Calculated properties

formula & case & theory & remark & E_f of the added H vs. H2 at 0 K (uncorrected) [eV] \\
\hline
shorted FeCAP made of (001)-oriented Pca21 Hf0.5Zr0.5O2 and Mo(110) electrodes & 8 cation planes, ordered alloy, bcc Mo strained to the film, abrupt single-domain model, polarization relative to cubic fluorite, pointing from bottom to top, one extra H atom between cation planes 2 and 3 from the bottom, one per 79 Å², neutral cell & RPBE on r2SCAN+rVV10 geometries & not checked against measurements & 1.43 \\